{"formula": "ZnMg₃O₄", "sg": "Cm", "xc": "derived from the Bethe-Salpeter equation (on r2SCAN's bands, from G0W0's gap), with any spin-orbit correction", "first bright exciton energy with spin-orbit correction [eV]": 4.92}
{"formula": "WBa₃N₄", "sg": "I4̄3m", "xc": "derived from HSE06, and from the Bethe-Salpeter equation (on r2SCAN's bands, from G0W0's gap), with any spin-orbit correction", "first bright exciton energy with spin-orbit correction [eV]": 2.80}
{"formula": "ScMgNaTeSe₂", "sg": "R3m", "case": "gap: G0W0", "xc": "the Bethe-Salpeter equation (on r2SCAN's bands, from G0W0's gap), with any spin-orbit correction", "first bright exciton energy with spin-orbit correction [eV]": 2.35}
{"formula": "Na3NbO4", "sg": "C2/m", "xc": "derived from HSE06, and from the Bethe-Salpeter equation (on r2SCAN's bands, from G0W0's gap), with any spin-orbit correction", "first bright exciton energy with spin-orbit correction [eV]": 5.19}
{"formula": "Sr3In2O6", "sg": "I4/mmm", "case": "gap: G0W0", "xc": "the Bethe-Salpeter equation (on r2SCAN's bands, from G0W0's gap), with any spin-orbit correction", "first bright exciton energy with spin-orbit correction [eV]": 3.35}
{"formula": "WInYBaO₆", "sg": "R3m", "xc": "derived from HSE06, and from the Bethe-Salpeter equation (on r2SCAN's bands, from G0W0's gap), with any spin-orbit correction", "first bright exciton energy with spin-orbit correction [eV]": 2.91}
{"formula": "SrO₂", "sg": "Pa3̄", "case": "gap: G0W0", "xc": "derived from HSE06, and from the Bethe-Salpeter equation (on r2SCAN's bands, from G0W0's gap), with any spin-orbit correction", "first bright exciton energy with spin-orbit correction [eV]": 4.08}